Simulation summary

Task: estimate the DD-PBE0 on HSE06 geometries result for the copper-nitrogen pair (Cuᵢ–N_O) in low quartz (silicon dioxide) (charge +1, spin 1/2, about C1 symmetry, nucleus: O with 2 Si at 1.64 to 1.67 Å and 1 Cu at 2.20 Å, 2.2 Å from the atom with the most spin) (remark: the sign means little, as η is near 1).
Answer: ¹⁷O nuclear quadrupole coupling e²Qq/h -4.87 MHz

Task: estimate the r²SCAN on HSE06 geometries result for N on O's site next to interstitial H in alpha-Al2O3 (space group R-3c) (charge +1, spin 1/2, about C1 symmetry, nucleus: O with 4 Al at 1.86 to 1.99 Å, 2.74 Å from the atom with the most spin).
Answer: ¹⁷O nuclear quadrupole coupling e²Qq/h 1.87 MHz and ∫(ρ↑ − ρ↓) dV over the atom's Voronoi cell 0.049 electrons